First-principles data

| formula | system | theory | remark | Et − Ev (0/-1), Si0.5Ge0.5 [eV] |
|---|---|---|---|---|
| near-interface Si vacancy in SiO2/Si0.5Ge0.5(001) with the Si0.5Ge0.5 strained to match Si | 0.9 Å into the Si0.5Ge0.5 from interface 1, at a site bonded to 1 Ge + 2 O + 1 Si | HISS | one site in one model; the defect moves or rebonds away from this site; not converged with the cell's size; the same calculation in HSE06 missed its lab check | 0.78 |